r2SCAN gives ScCu$_{4}$ZnAl$_{2}$ intermetallic (R$\bar{3}$m, No. 166) an ε″ (interband, 3 eV) of 12 and an ε″ (interband, 5 eV) of 6.5.
r2SCAN gives Mg2Co3Ga (R-3m) (remark: metallic, and in good metals electrons carry most of the heat) a Pugh's ratio B/G of 1.71, a P-wave velocity V$_{P}$ of 5.97 km/s, a transverse acoustic velocity of 3.42 km/s, a Debye-averaged speed of sound of 3.80 km/s, a Debye temp. of 470 K and a lower limit of lattice thermal conductivity of 1.2 W/m·K.